Simulation summary

formula & symmetry & theory & result \\
\hline
BeCN$_2$ & No. 166 & HSE06 hybrid DFT & computed minimum vertical gap between the valence and conduction bands 5.08 eV \\
PbMnO$_3$ & No. 227 & r2SCAN+U+rVV10 & volume per atom 12.3 Å3/atom \\
CoTiW$_2$S$_6$ & No. 149 & r2SCAN+rVV10 & computed bandgap 0.00 eV \\
CrRu2Rh2 & I4/mmm & r2SCAN meta-GGA & net magnetic moment μ 0.00 μB/atom \\